Computed values

Formula; Symmetry; Functional; Remark; Result
Zn2Co3IrS8; P4332; r2SCAN meta-GGA; -; bulk modulus 118 GPa
thallium manganese oxide (Tl₃MnO₆); Ibca; r²SCAN+U+rVV10; the magnetic order is undecided; net moment 0.00 μB/atom
manganese indium aluminum selenide (MnInAlSe₄); I4̄; r²SCAN+rVV10; -; "gain of a spin spiral over the lowest collinear order 0.0 meV per magnetic atom; share of a twist's cost that competing couplings take away 40 %; angle from collinear of the spiral's nearest spins that turn 0.00 °; twist of the spin spiral 0 ° per nm"
V₂MnCo₃ intermetallic; P3̄m1; r²SCAN+rVV10; -; net moment 1.30 μB/atom